First-principles data

With r²SCAN + Boltzmann transport with a constant mean free path, we obtain for A15 Mo3Ir (r²SCAN geometry) (remark: this method missed its lab check; the lattice has imaginary phonons at 295 K in one or more functionals; the mean Hall coefficient's sign depends on the scattering that is assumed; the bands' parts of the mean Hall coefficient nearly cancel, so unequal scattering could change even its sign) an ordinary R_H (295 K, B → 0) of 0.470 ×10⁻¹⁰ m³/C.
Calculations on orthorhombic Ca1 In1 Pt1 in Pnma, #62 (structure optimized with r2SCAN, axes chosen so that c > a > b) with PBEsol + Boltzmann transport with a constant relaxation time (remark: the same calculation in r2SCAN missed its lab check on Hall coefficients for a constant mean free path; so anisotropic that a polycrystal's value can lie far from the mean) yield a low-field Hall coefficient R_0 for H ∥ a at T = 295 K of 5.20 ×10⁻¹⁰ m³/C, an ordinary Hall effect (OHE) coefficient in a weak b-axis magnetic field at 295 K (negative for electrons) of 0.328 ×10⁻¹⁰ m³/C, a low-field ordinary R_H (295 K, H ∥ c) of 2.07 ×10⁻¹⁰ m³/C and a 295 K ordinary Hall coeff. (low field, avg. over directions, − for electrons, + for holes) of 2.53 ×10⁻¹⁰ m³/C.
Calculations on triclinic Bi2 Rh1 in P-1, #2 (crystal structure from r²SCAN, cell edges a, b, c in order of increasing length) with HSE06 + Boltzmann transport with a constant mean free path (remark: the same calculation in r2SCAN missed its lab check; without dispersion, so weakly bound layers or chains may lie too far apart; a component's sign depends on the scattering that is assumed) yield a 295 K ordinary Hall coeff. (low field, avg. over directions, − for electrons, + for holes) of 22.0 ×10⁻¹⁰ m³/C.
With r²SCAN+SOC + Boltzmann transport with a constant mean free path, we obtain for BaIr2B2 in I4/mmm (r2SCAN structure) (remark: the same calculation in r2SCAN missed its lab check) a low-field Hall coefficient R_0 for H ∥ a at T = 295 K of -9.01 ×10⁻¹⁰ m³/C, a low-field ordinary R_H (295 K, H ∥ c) of 13.6 ×10⁻¹⁰ m³/C and a 295 K ordinary Hall coeff. (low field, avg. over directions, − for electrons, + for holes) of -1.49 ×10⁻¹⁰ m³/C.
Calculations on tetragonal Cu4 Pd1 in P42/m, #84 (r²SCAN geometry) with HSE06 + Boltzmann transport with a constant mean free path (remark: the same calculation in r2SCAN missed its lab check) yield a low-field Hall coefficient R_0 for H ∥ a at T = 295 K of -1.38 ×10⁻¹⁰ m³/C, a low-field ordinary R_H (295 K, H ∥ c) of 1.31 ×10⁻¹⁰ m³/C and a 295 K ordinary Hall coeff. (low field, avg. over directions, − for electrons, + for holes) of -0.486 ×10⁻¹⁰ m³/C.
With r²SCAN+SOC + Boltzmann transport with a constant mean free path, we obtain for hexagonal Au1 Cd3 in P63cm, #185 (r²SCAN geometry) (remark: the same calculation in r2SCAN missed its lab check) a low-field Hall coefficient R_0 for H ∥ a at T = 295 K of 2.54 ×10⁻¹⁰ m³/C, a low-field ordinary R_H (295 K, H ∥ c) of -1.54 ×10⁻¹⁰ m³/C and a 295 K ordinary Hall coeff. (low field, avg. over directions, − for electrons, + for holes) of 1.18 ×10⁻¹⁰ m³/C.
With LAK + Boltzmann transport with a constant mean free path, we obtain for Ni2SnP in Pnma (r2SCAN structure, axes b < c < a) (remark: the same calculation in r2SCAN missed its lab check; so anisotropic that a polycrystal's value can lie far from the mean) a low-field Hall coefficient R_0 for H ∥ a at T = 295 K of 3.98 ×10⁻¹⁰ m³/C, an ordinary Hall effect (OHE) coefficient in a weak b-axis magnetic field at 295 K (negative for electrons) of -0.948 ×10⁻¹⁰ m³/C, a low-field ordinary R_H (295 K, H ∥ c) of 1.59 ×10⁻¹⁰ m³/C and a 295 K ordinary Hall coeff. (low field, avg. over directions, − for electrons, + for holes) of 1.54 ×10⁻¹⁰ m³/C.
With PBEsol + Boltzmann transport with a constant mean free path, we obtain for β-MoB in Cmcm, #63 (r²SCAN geometry, c < a < b setting) (remark: the same calculation in r2SCAN missed its lab check) a low-field Hall coefficient R_0 for H ∥ a at T = 295 K of -0.739 ×10⁻¹⁰ m³/C, an ordinary Hall effect (OHE) coefficient in a weak b-axis magnetic field at 295 K (negative for electrons) of -0.745 ×10⁻¹⁰ m³/C, a low-field ordinary R_H (295 K, H ∥ c) of -1.39 ×10⁻¹⁰ m³/C and a 295 K ordinary Hall coeff. (low field, avg. over directions, − for electrons, + for holes) of -0.959 ×10⁻¹⁰ m³/C.
Calculations on hexagonal In1 Pt2 Y1 in P63/mmc, #194 (r²SCAN geometry) with PBEsol + Boltzmann transport with a constant mean free path (remark: the same calculation in r2SCAN missed its lab check; the mean Hall coefficient's sign depends on the scattering that is assumed) yield a low-field Hall coefficient R_0 for H ∥ a at T = 295 K of -2.20 ×10⁻¹⁰ m³/C, a low-field ordinary R_H (295 K, H ∥ c) of -0.765 ×10⁻¹⁰ m³/C and a 295 K ordinary Hall coeff. (low field, avg. over directions, − for electrons, + for holes) of -1.72 ×10⁻¹⁰ m³/C.
With r²SCAN+SOC + Boltzmann transport with a constant mean free path, we obtain for orthorhombic In5 Y3 in Cmcm, #63 (structure optimized with r2SCAN, axes chosen so that c > a > b) (remark: the same calculation in r2SCAN missed its lab check; the mean Hall coefficient's sign depends on the scattering that is assumed) a low-field Hall coefficient R_0 for H ∥ a at T = 295 K of 1.53 ×10⁻¹⁰ m³/C, an ordinary Hall effect (OHE) coefficient in a weak b-axis magnetic field at 295 K (negative for electrons) of -1.10 ×10⁻¹⁰ m³/C, a low-field ordinary R_H (295 K, H ∥ c) of 0.668 ×10⁻¹⁰ m³/C and a 295 K ordinary Hall coeff. (low field, avg. over directions, − for electrons, + for holes) of 0.364 ×10⁻¹⁰ m³/C.
With PBEsol + Boltzmann transport with a constant relaxation time, we obtain for orthorhombic La3 Ni4 Si4 in Immm, #71 (crystal structure from r²SCAN, cell edges a, b, c in order of increasing length) (remark: the same calculation in r2SCAN missed its lab check on Hall coefficients for a constant mean free path; a component's sign depends on the scattering that is assumed) a low-field Hall coefficient R_0 for H ∥ a at T = 295 K of 2.02 ×10⁻¹⁰ m³/C, an ordinary Hall effect (OHE) coefficient in a weak b-axis magnetic field at 295 K (negative for electrons) of 2.99 ×10⁻¹⁰ m³/C, a low-field ordinary R_H (295 K, H ∥ c) of -1.27 ×10⁻¹⁰ m³/C and a 295 K ordinary Hall coeff. (low field, avg. over directions, − for electrons, + for holes) of 1.25 ×10⁻¹⁰ m³/C.
With LAK + Boltzmann transport with a constant relaxation time, we obtain for tetragonal Ni4 P2 Zr1 in P42/mnm, #136 (r²SCAN geometry) (remark: the same calculation in r2SCAN missed its lab check on Hall coefficients for a constant mean free path) a low-field Hall coefficient R_0 for H ∥ a at T = 295 K of 0.907 ×10⁻¹⁰ m³/C, a low-field ordinary R_H (295 K, H ∥ c) of 2.43 ×10⁻¹⁰ m³/C and a 295 K ordinary Hall coeff. (low field, avg. over directions, − for electrons, + for holes) of 1.41 ×10⁻¹⁰ m³/C.
Calculations on hexagonal Al5 W1 in P6322, #182 (r²SCAN geometry) with LAK + Boltzmann transport with a constant relaxation time (remark: the same calculation in r2SCAN missed its lab check on Hall coefficients for a constant mean free path) yield a low-field Hall coefficient R_0 for H ∥ a at T = 295 K of -4.54 ×10⁻¹⁰ m³/C, a low-field ordinary R_H (295 K, H ∥ c) of -0.827 ×10⁻¹⁰ m³/C and a 295 K ordinary Hall coeff. (low field, avg. over directions, − for electrons, + for holes) of -3.30 ×10⁻¹⁰ m³/C.
Calculations on ZrCuSi2 in P4/nmm (r2SCAN structure) with PBEsol + Boltzmann transport with a constant mean free path (remark: the same calculation in r2SCAN missed its lab check) yield a low-field Hall coefficient R_0 for H ∥ a at T = 295 K of 6.46 ×10⁻¹⁰ m³/C, a low-field ordinary R_H (295 K, H ∥ c) of 1.52 ×10⁻¹⁰ m³/C and a 295 K ordinary Hall coeff. (low field, avg. over directions, − for electrons, + for holes) of 4.81 ×10⁻¹⁰ m³/C.
With r²SCAN + Boltzmann transport with a constant mean free path, we obtain for monoclinic As1 Pd5 in C2/m, #12 (crystal structure from r²SCAN, cell edges a, b, c in order of increasing length) (remark: this method missed its lab check; the bands' parts of the mean Hall coefficient nearly cancel, so unequal scattering could change even its sign) a 295 K ordinary Hall coeff. (low field, avg. over directions, − for electrons, + for holes) of -0.607 ×10⁻¹⁰ m³/C.
With r²SCAN + Boltzmann transport with a constant relaxation time, we obtain for rhombohedral Ir2 La3 in R-3, #148 (r²SCAN geometry) (remark: this method missed its lab check on Hall coefficients for a constant mean free path; the structure isn't fully relaxed) a low-field Hall coefficient R_0 for H ∥ a at T = 295 K of -0.186 ×10⁻¹⁰ m³/C, a low-field ordinary R_H (295 K, H ∥ c) of -12.1 ×10⁻¹⁰ m³/C and a 295 K ordinary Hall coeff. (low field, avg. over directions, − for electrons, + for holes) of -4.14 ×10⁻¹⁰ m³/C.
Calculations on C15 CaPd2 in Fd-3m, #227 (r²SCAN geometry) with LAK + Boltzmann transport with a constant relaxation time (remark: the same calculation in r2SCAN missed its lab check on Hall coefficients for a constant mean free path) yield an ordinary R_H (295 K, B → 0) of -1.06 ×10⁻¹⁰ m³/C.
Calculations on cubic Al2 Li1 Pd1 in Fm-3m, #225 (r²SCAN geometry) with r²SCAN + Boltzmann transport with a constant relaxation time (remark: this method missed its lab check on Hall coefficients for a constant mean free path) yield an ordinary R_H (295 K, B → 0) of 1.70 ×10⁻¹⁰ m³/C.
Calculations on cubic Ni1 Si2 in Fm-3m, #225 (r²SCAN geometry) with r²SCAN + Boltzmann transport with a constant mean free path (remark: this method missed its lab check; the mean Hall coefficient's sign depends on the scattering that is assumed; the bands' parts of the mean Hall coefficient nearly cancel, so unequal scattering could change even its sign) yield an ordinary R_H (295 K, B → 0) of -0.689 ×10⁻¹⁰ m³/C.
With LAK + Boltzmann transport with a constant relaxation time, we obtain for rhombohedral Ba1 Pb3 in R-3m, #166 (r²SCAN geometry) (remark: the same calculation in r2SCAN missed its lab check on Hall coefficients for a constant mean free path; so anisotropic that a polycrystal's value can lie far from the mean) a low-field Hall coefficient R_0 for H ∥ a at T = 295 K of 2.07 ×10⁻¹⁰ m³/C, a low-field ordinary R_H (295 K, H ∥ c) of 1.49 ×10⁻¹⁰ m³/C and a 295 K ordinary Hall coeff. (low field, avg. over directions, − for electrons, + for holes) of 1.88 ×10⁻¹⁰ m³/C.
With LAK + Boltzmann transport with a constant relaxation time, we obtain for BaPtSi3 in I4mm (r2SCAN structure) (remark: the same calculation in r2SCAN missed its lab check on Hall coefficients for a constant mean free path) a low-field Hall coefficient R_0 for H ∥ a at T = 295 K of 1.86 ×10⁻¹⁰ m³/C, a low-field ordinary R_H (295 K, H ∥ c) of 4.90 ×10⁻¹⁰ m³/C and a 295 K ordinary Hall coeff. (low field, avg. over directions, − for electrons, + for holes) of 2.87 ×10⁻¹⁰ m³/C.
With r²SCAN+SOC + Boltzmann transport with a constant relaxation time, we obtain for NaGe6As6 in C2/m (r2SCAN structure, axes b < c < a) (remark: the same calculation in r2SCAN missed its lab check on Hall coefficients for a constant mean free path; a component's sign depends on the scattering that is assumed; so anisotropic that a polycrystal's value can lie far from the mean) a 295 K ordinary Hall coeff. (low field, avg. over directions, − for electrons, + for holes) of -8.51 ×10⁻¹⁰ m³/C.
With LAK + Boltzmann transport with a constant relaxation time, we obtain for rhombohedral B2 Co3 Zr1 in R-3m, #166 (r²SCAN geometry) (remark: the same calculation in r2SCAN missed its lab check on Hall coefficients for a constant mean free path; so anisotropic that a polycrystal's value can lie far from the mean) a low-field Hall coefficient R_0 for H ∥ a at T = 295 K of 3.56 ×10⁻¹⁰ m³/C, a low-field ordinary R_H (295 K, H ∥ c) of -1.90 ×10⁻¹⁰ m³/C and a 295 K ordinary Hall coeff. (low field, avg. over directions, − for electrons, + for holes) of 1.74 ×10⁻¹⁰ m³/C.
Calculations on orthorhombic B3 Co1 W3 in Cmcm, #63 (crystal structure from r²SCAN, cell edges a, b, c in order of increasing length) with LAK + Boltzmann transport with a constant mean free path (remark: the same calculation in r2SCAN missed its lab check; the mean Hall coefficient's sign depends on the scattering that is assumed) yield a low-field Hall coefficient R_0 for H ∥ a at T = 295 K of 2.37 ×10⁻¹⁰ m³/C, an ordinary Hall effect (OHE) coefficient in a weak b-axis magnetic field at 295 K (negative for electrons) of 3.08 ×10⁻¹⁰ m³/C, a low-field ordinary R_H (295 K, H ∥ c) of -3.84 ×10⁻¹⁰ m³/C and a 295 K ordinary Hall coeff. (low field, avg. over directions, − for electrons, + for holes) of 0.537 ×10⁻¹⁰ m³/C.